Simulation summary

Compound & Case & Method & Remark & Result \\
\hline
rock-salt MgO supercell with 2 of its 16 Mg atoms replaced by Be & one quasi-random cell, (001) film at +1% biaxial strain, space group P1 & r2SCAN+rVV10 & not checked against measurements & mean bond length of Be 1.623 Å; shortest bond of Be 1.590 Å; effective coordination number of Be 3; largest displacement of Be from its ideal site 0.81 Å; mean bond length of Mg 2.090 Å; shortest bond of Mg 1.997 Å \\
the 180° domain wall on (11-20) in wurtzite BeO & the armchair inversion boundary, at -4% biaxial strain across the polar axis & r2SCAN+rVV10 & - & mean bond length of Be (inside a domain) 1.606 Å; mean bond length of Be (at the wall) 1.596 Å; mean bond length of Be (at the moving wall's transition state) 1.593 Å \\